Task: estimate the DFT-PBEsol result for a (11-20)-oriented surface of hexagonal Cr3N (P6322, No. 182) (film 6.9 angstroms in thickness).
Answer: density of states within about 0.2 eV of the Fermi energy 0.986 states/eV per atom

Q: What does SOGGA11 give for Ag6InSb (P4/mmm)?
A: The density of states within about 0.4 eV of the Fermi energy is 0.271 states/eV per atom.

Q: What does MACE-MPA-0 (machine-learned potential) give for tetragonal Ni2SnTi2 (P42/mnm, No. 136)?
A: The softest optical mode frequency at q = 0 (negative if unstable) is 83.00 cm^-1.

Task: estimate the DFT-PBEsol result for the (010) surface of MgCd4Se5 (Cm) (4.3 Å film).
Answer: ionization potential 5.9 eV